First-principles data

## Cu1 H6 Ir1 K2 in P-3m1
PBEsol+SOC results
lowest zone-centre optic mode frequency (negative when imaginary): -40.71 1/cm

## ramsdellite-type TiO2, at 5 GPa
PET-OMAD-S (machine-learned potential) results
lowest zone-centre optic mode frequency (negative when imaginary): 81.11 1/cm

## C1 Hf2 in P-3m1, at the lattice parameters of Ta2C
HSE06 results
lowest zone-centre optic mode frequency (negative when imaginary): 162.7 1/cm

## cinnabar (HgS)
PBEsol+D3 results
lowest zone-centre optic mode frequency (negative when imaginary): 44.05 1/cm